Simulation summary

aqueous conversion of C10H16N2O8 (singlet, protonated at amine N ×2 and carboxyl O ×2) to C10H16N2O8 (singlet, closed by a hydrogen bond from an acidic OH to another of its oxygens, protonated at amine N ×2 and carboxyl O ×2), ligand, in any protonation state: ethylenediaminetetraacetate by LC-ωPBE-D3(BJ)/SMD//B3LYP-D4 with no outer waters (remark: not checked against measurements) => standard Gibbs energy change at 25 °C -1.3 kJ/mol
pyridine adsorbed on Si0.5Ge0.5(100), with OH on each dimer's Si and H on its Ge, on alternate sides of the row, non-dissociative adsorption, θ = 0.82 nm⁻² by ωB97M-V//r2SCAN+rVV10 (remark: not checked against measurements; one random arrangement of the alloy) => adsorption energy (negative if bound) -0.76 eV
gaseous GaCl2(SMe) by PBE0-D3(BJ) => Ga-Cl distance (centre to ligand) 2.115 Å, Ga-S distance (centre to ligand) 2.157 Å, intrinsic atomic orbital charge on the central Ga 0.71 e, Bader charge on the central Ga 1.48 e
Y3NiAl3Ge2 in P-62m, r2SCAN structure by hybrid DFT (HSE06) => mean Fermi velocity 5.21 ×10⁵ m/s